{"compound": "fluorite MgF2", "space_group": "Fm-3m", "method": "DFT (PBE)", "formation energy from the elements [eV/atom]": -3.4, "expt.": "MgF2 (P42/mnm): formation enthalpy -1124.2 kJ/mol (298 K)"}
{"compound": "GaTe", "system": "nanosheet, +1.5% in-plane biaxial strain", "method": "DFT-LDA", "electron affinity χ [eV]": 4.0}